Simulation summary

PBEsol predicts that a (11$\bar{2}$0)-oriented Al$_{4}$CuNi$_{2}$ surface (space group R$\bar{3}$m) (10.1 Å thick) has a DOS within ~0.2 eV of E$_{F}$ of 0.374 states/eV per atom.
r2SCAN gives GeTe$_{4}$Zn$_{2}$ (space group I$\bar{4}$2m) a formation energy of -0.3 eV/atom.
HSE06 gives AgBaSe$_{3}$Y (space group Cmcm) a theoretical energy band gap of 2.1 eV.
HSE06 predicts that a (110)-oriented AgMgPdY surface (space group F$\bar{4}$3m) (12.0 Å thick) has a theoretical energy band gap of 0.0 eV.
PBEsol predicts that Pd4Pt4SiGe3 (space group I4mm) has a formation energy of -0.5 eV/atom.
PBEsol gives Co$_{3}$MnNi$_{3}$ (space group P6$_{3}$/m) a formation energy of 0.0 eV/atom.
PET-OMat-S (machine-learned potential) gives an indium dopant on a germanium site in AsGeLa$_{2}$Ni$_{2}$ (space group P$\bar{6}$m2) (1 out of 4) an energy of substitution of 1.3 eV.
HSE06 predicts that a gallium dopant on an arsenic site in As$_{2}$FeZr$_{6}$ (space group P31m) (1 out of 6) (remark: doubtful: the cells may differ in a second way, such as a distortion that only some of them made, so their differences needn't come from the stated change) has a DOS within ~0.4 eV of E$_{F}$ of 0.585 states/eV per atom.
BLYP gives the (110) surface of ScHf3Pt2 (space group Pmc21) (7.9 Å film) a DOS within ~0.2 eV of E$_{F}$ of 1.038 states/eV per atom.
HSE06 gives the (101) surface of Cr2CoB2 (space group P4/mbm) (5.2 Å film) a DOS within ~0.2 eV of E$_{F}$ of 0.274 states/eV per atom, a spin polarization near the Fermi level of 1.56 % and a largest single-site spin moment (m$_{max}$) of 3.390 Bohr magnetons.
HSE06 predicts that CoRh4PtNi2 (space group Cm) has a DOS within ~0.4 eV of E$_{F}$ of 0.566 states/eV per atom, a spin polarization near the Fermi level of -20.13 % and a largest single-site spin moment (m$_{max}$) of 2.431 Bohr magnetons.
HSE06 predicts that a (010)-oriented AgBiSe$_{3}$Sr surface (space group P2$_{1}$/m) (6.3 Å thick) has a conduction band minimum below the vacuum level of 3.6 eV.